Within vdW-DF2, S* on clean Ir(111) (surface coverage 0.98 /nm²) is found to have a shortest bond from adsorbate S to surface Ir of 2.36 Å.